Simulation summary

compound, symmetry, theory, static index of refraction (electronic only), optical permittivity ε_opt, index of refraction at 589 nm, birefringence in the long-wavelength limit, birefringence (λ = 589 nm), photon energy at which the direct absorption coefficient reaches 1 μm⁻¹ [eV]
K₆AgF₁₂, "R3̄, No. 148", r2SCAN shifted to the HSE06 gap, 1.49, 2.21, 1.54, 0.007, 0.020, 2.39
AgCuSO4, I-4, r2SCAN shifted to the HSE06 gap, 1.80, 3.24, 1.84, 0.056, 0.060, 3.19